{"formula": "short-circuited Co(0001)/wurtzite AlN(0001)/Co(0001) capacitor", "case": "8 cation planes thick, hcp Co strained to fit the film, abrupt single-domain model", "xc": "r2SCAN+rVV10", "remark": "this method missed its lab check; an electrode reconstructed; includes any change in the interface's bonding", "electron barrier change ΔΦ_n upon polarization switching (away from the electrode minus toward it) [eV]": -0.15, "n-type SBH difference between polarization states (away from minus toward the electrode, scaled to large film thickness) [eV]": -0.15, "screening length λ_eff [Å]": -0.005}
{"formula": "amorphous InGaZnO_x (In/Ga/Zn molar ratio 1/1/4)", "case": "O atom (bonded to 2 In and 1 Zn; to 2 In and 2 Zn without the defect; 2.13 Å from the defect) at an O vacancy (charge +2; the missing O was bonded to 1 In and 3 Zn; nearest metals In at 1.6 Å, Zn at 2.5 Å, Zn at 2.5 Å, Zn at 2.7 Å and Ga at 3.0 Å)", "xc": "HSE06 on r2SCAN geometries", "remark": "such values missed their lab check; a learned potential made the glass; the sign means little, as η is near 1", "NQCC C_Q for ¹⁷O [MHz]": 6.72}
{"formula": "Mn_3 on single-layer WSe₂", "case": "not reacted with the substrate", "xc": "r2SCAN+rVV10", "remark": "this method missed its lab check; the heaped form may be barely stable, or a saddle", "energy of the heaped or upright form less the flat-lying form [eV]": 0.21}
{"formula": "Si (silicon)", "case": "point defect Mo_{Si}, energetically preferred configuration in each charge state", "xc": "DD-r2SCAN", "relaxation volume of the defect with charge 0 [Å^3]": 6.1, "strain derivative of the formation energy in charge state 0 under tensile biaxial strain in the (001) plane [meV/%]": -48, "slope of defect formation energy vs. axial tensile strain, uniaxial stress in the [110] direction, q = 0 [meV/%]": -22}